DFT results

When holes in CaBi2Te4 (R-3m) is calculated with HSE06 with spin–orbit coupling, the peak relaxation-time-normalized power factor at 900 K is 11 ×10¹⁰ W/(m K² s).
When holes in C6H6KNaO7 (P-1) is calculated with HSE06 with spin–orbit coupling, the peak relaxation-time-normalized power factor at 900 K is 21 ×10¹⁰ W/(m K² s).
We ran HSE06 with spin–orbit coupling on conduction-band electrons in potassium tetrachloroaurate (P2<sub>1</sub>/c) and found that its peak relaxation-time-normalized power factor at 900 K is 19 ×10¹⁰ W/(m K² s).
We ran r2SCAN with spin–orbit coupling on p-type conduction in Ba<sub>3</sub>Nb<sub>2</sub>O<sub>2</sub>(PO<sub>4</sub>)<sub>4</sub> (P-1) and found that its peak relaxation-time-normalized power factor at 900 K is 7.6 ×10¹⁰ W/(m K² s).
When holes in KLiBeF4 (P63) is calculated with r2SCAN with spin–orbit coupling (remark: The holes are so heavy that they may hop rather than move in bands, which the calculation assumes), the peak relaxation-time-normalized power factor at 600 K is 11 ×10¹⁰ W/(m K² s) and the peak relaxation-time-normalized power factor at 900 K is 10 ×10¹⁰ W/(m K² s).
We ran HSE06 with spin–orbit coupling on p-type conduction in Ba<sub>3</sub>Ca<sub>2</sub>Si<sub>2</sub>N<sub>6</sub> (C2/c) and found that its peak relaxation-time-normalized power factor at room temperature is 7.2 ×10¹⁰ W/(m K² s), its peak relaxation-time-normalized power factor at 600 K is 14 ×10¹⁰ W/(m K² s) and its peak relaxation-time-normalized power factor at 900 K is 16 ×10¹⁰ W/(m K² s).
We ran HSE06 with spin–orbit coupling on p-type conduction in hexagonal strontium aluminate (P6<sub>3</sub>) and found that its peak relaxation-time-normalized power factor at 600 K is 6.1 ×10¹⁰ W/(m K² s) and its peak relaxation-time-normalized power factor at 900 K is 7.0 ×10¹⁰ W/(m K² s).
When p-type conduction in Sr<sub>3</sub>Be<sub>2</sub>O<sub>5</sub> (P2<sub>1</sub>/c) is calculated with r2SCAN with spin–orbit coupling, the peak relaxation-time-normalized power factor at 600 K is 15 ×10¹⁰ W/(m K² s) and the peak relaxation-time-normalized power factor at 900 K is 15 ×10¹⁰ W/(m K² s).
We ran HSE06 with spin–orbit coupling on holes in LaHO (P4/nmm) and found that its peak relaxation-time-normalized power factor at 900 K is 12 ×10¹⁰ W/(m K² s).
We ran r2SCAN with spin–orbit coupling on p-type conduction in CdIn<sub>4</sub>As<sub>4</sub>S (R3m) (remark: The undoped crystal's own electrons and holes change the coefficient by 10 μV/K or more up to 10¹⁸ per cm³ at 300 K, up to 10¹⁹ at 600 K and up to 10²⁰ at 900 K, and the second set's often at heavier doping and lower temperature too. Those values, of which some even have their sign reversed, hang on the gap, and on giving electrons and holes the same relaxation time. r2SCAN usually makes a gap too narrow. HSE06 gives these bands a gap of 0.39 eV) and found that its peak relaxation-time-normalized power factor at 900 K is 21 ×10¹⁰ W/(m K² s).
When electrons in Zr2NiAs2 (P63/mmc) is calculated with HSE06 with spin–orbit coupling, the peak relaxation-time-normalized power factor at room temperature is 4.7 ×10¹⁰ W/(m K² s).
We ran HSE06 with spin–orbit coupling on conduction-band electrons in Ta<sub>3</sub>AlC<sub>2</sub> MAX phase and found that its peak relaxation-time-normalized power factor at room temperature is 15 ×10¹⁰ W/(m K² s), its peak relaxation-time-normalized power factor at 600 K is 44 ×10¹⁰ W/(m K² s) and its peak relaxation-time-normalized power factor at 900 K is 63 ×10¹⁰ W/(m K² s).
We ran HSE06 with spin–orbit coupling on p-type conduction in Rb<sub>2</sub>SnAs<sub>2</sub> (Ibam) and found that its maximum PF/τ at room temperature with a Seebeck coefficient of at least 100 μV/K in magnitude is 6.1 ×10¹⁰ W/(m K² s).
When p-type conduction in Sr<sub>2</sub>ScTaS<sub>6</sub> (P2<sub>1</sub>/c) is calculated with r2SCAN with spin–orbit coupling (remark: The undoped crystal's own electrons and holes change the coefficient by 10 μV/K or more up to 10¹⁸ per cm³ at 900 K, and the second set's often at heavier doping and lower temperature too. Those values hang on the gap, and on giving electrons and holes the same relaxation time. r2SCAN usually makes a gap too narrow. HSE06 gives these bands a gap of 1.62 eV), the peak relaxation-time-normalized power factor at room temperature is 6.3 ×10¹⁰ W/(m K² s), the peak relaxation-time-normalized power factor at 600 K is 18 ×10¹⁰ W/(m K² s) and the peak relaxation-time-normalized power factor at 900 K is 30 ×10¹⁰ W/(m K² s).
When p-type conduction in β-boron oxide is calculated with HSE06 with spin–orbit coupling, the peak relaxation-time-normalized power factor at room temperature is 26 ×10¹⁰ W/(m K² s), the peak relaxation-time-normalized power factor at 600 K is 48 ×10¹⁰ W/(m K² s) and the peak relaxation-time-normalized power factor at 900 K is 56 ×10¹⁰ W/(m K² s).
When conduction-band electrons in SrCuSbTe<sub>3</sub> (P2<sub>1</sub>/m) is calculated with HSE06 with spin–orbit coupling, the peak relaxation-time-normalized power factor at 900 K is 18 ×10¹⁰ W/(m K² s).
When conduction-band electrons in 10H-zinc sulfide is calculated with r2SCAN with spin–orbit coupling, the peak relaxation-time-normalized power factor at 900 K is 8.5 ×10¹⁰ W/(m K² s).
We ran HSE06 with spin–orbit coupling on conduction-band electrons in CaCuTeF (P4/nmm) and found that its maximum PF/τ at room temperature with a Seebeck coefficient of at least 100 μV/K in magnitude is 18 ×10¹⁰ W/(m K² s).
When p-type conduction in Sr<sub>6</sub>Y<sub>2</sub>Ga<sub>4</sub>O<sub>15</sub> (C2) is calculated with HSE06 with spin–orbit coupling (remark: The holes are so heavy that they may hop rather than move in bands, which the calculation assumes), the peak relaxation-time-normalized power factor at 600 K is 8.5 ×10¹⁰ W/(m K² s) and the peak relaxation-time-normalized power factor at 900 K is 9.0 ×10¹⁰ W/(m K² s).
When conduction-band electrons in hafnium pentatelluride (Cmcm) is calculated with HSE06 with spin–orbit coupling, the peak relaxation-time-normalized power factor at room temperature is 88 ×10¹⁰ W/(m K² s) and the peak relaxation-time-normalized power factor at 600 K is 170 ×10¹⁰ W/(m K² s).
When conduction-band electrons in Bi<sub>5</sub>Nb<sub>3</sub>O<sub>15</sub> (Pnc2) is calculated with r2SCAN with spin–orbit coupling, the peak relaxation-time-normalized power factor at room temperature is 5.2 ×10¹⁰ W/(m K² s), the peak relaxation-time-normalized power factor at 600 K is 10 ×10¹⁰ W/(m K² s) and the peak relaxation-time-normalized power factor at 900 K is 15 ×10¹⁰ W/(m K² s).
We ran HSE06 with spin–orbit coupling on p-type conduction in Y<sub>4</sub>Hf<sub>3</sub>O<sub>12</sub> (P-1) (remark: The holes are so heavy that they may hop rather than move in bands, which the calculation assumes) and found that its peak relaxation-time-normalized power factor at room temperature is 7.7 ×10¹⁰ W/(m K² s) and its peak relaxation-time-normalized power factor at 600 K is 9.1 ×10¹⁰ W/(m K² s).
We ran r2SCAN with spin–orbit coupling on electrons in KTaB2O6 (Pmn21) and found that its maximum PF/τ at room temperature with a Seebeck coefficient of at least 100 μV/K in magnitude is 7.5 ×10¹⁰ W/(m K² s).
We ran HSE06 with spin–orbit coupling on p-type conduction in lutetium niobate (P2/c) and found that its maximum PF/τ at room temperature with a Seebeck coefficient of at least 100 μV/K in magnitude is 5.9 ×10¹⁰ W/(m K² s).